When Cu2 Si1 Y1 (P3m1, trigonal) is calculated with r2SCAN meta-GGA, the theoretical density is 6.02 g/cm3, the energy above the lowest-energy combination of other phases is 23 meV atom⁻¹, the E_coh is 4.67 eV per atom and the electronic DOS g(E_F) is 0.38 per eV per atom.
When Cl4 Fe2 O1 (Cmc21, orthorhombic) is calculated with derived from the RPA on the spins' coupling (on r2SCAN+U's orbitals), the RPA stabilisation of the most favourable antiparallel state with respect to the ferromagnet is 230 meV per magnetic atom.
We ran r2SCAN meta-GGA on TaCr2AlC2 (P63/mmc) and found that its theoretical density is 7.87 g/cm3, its energy above the lowest-energy combination of other phases is -10 meV atom⁻¹, its E_coh is 5.95 eV per atom and its electronic DOS g(E_F) is 0.29 per eV per atom.
We ran r2SCAN+U on Ca3 Cu8 O11 (P2/m, monoclinic) and found that its theoretical density is 5.07 g/cm3 and its energy above the lowest-energy combination of other phases is 55 meV atom⁻¹.
When the (100) spinel magnesium orthogermanate surface is calculated with r2SCAN meta-GGA, the VBM depth below vacuum is 7.69 eV.
We ran HSE06 hybrid DFT on Mo1 N3 Sc2 (C222, orthorhombic) and found that its HSE06 mean altermagnetic band splitting is 0.045 eV.
When Al3 Au2 Si5 (Cmm2, orthorhombic) is calculated with r2SCAN meta-GGA, the E_form is 0.22 eV per atom.
We ran r2SCAN meta-GGA on the (10-2) Al1 Li1 Pt2 surface (P21, monoclinic) and found that its work function is 4.34 eV.
When Bi2ZnTiO6 (bismuth zinc titanate) (Cm, monoclinic) is calculated with r2SCAN+D4, the E_form is -1.88 eV per atom.
When Pt2 Sn1 (I4/mmm, tetragonal) is calculated with r2SCAN+rVV10, the bulk modulus B_0 is 178 GPa.
We ran r2SCAN meta-GGA on Mn1 Si3 W4 (I4/mcm, tetragonal) and found that its maximum local magnetic moment is 2.69 μB, its net magnetization is 0.00 T, its unsigned degree of spin polarisation at E_F is 0.00 % and its energy by which FM order is favored over the best competing order is -38.5 meV per magnetic atom.
We ran r2SCAN meta-GGA on Ga2 Ge2 O8 Sr1 (P21/c, monoclinic) and found that its E_form is -2.21 eV per atom.